Calculated properties

* rhombohedral RhAlF6 (space group R-3): RPA@r²SCAN alloy formation enthalpy from the R-3c parent compounds RhF3 and AlF3 27.91 meV atom⁻¹